The reaction PH3(g) + H* → PH2* + H2(g) (exchange with a surface group; the two bonds swap partners) at a surface Si atom on H-terminated Si(001)-(2×1) under +3.0% biaxial strain (2.51 nm² slab cell) was studied in transition-state theory on ωB97M-V//r2SCAN+rVV10 (remark: not checked against measurements), where its log10 of the rate coefficient in s⁻¹ for crossing the barrier out of the adsorbed state at 800 °C equals 0.1.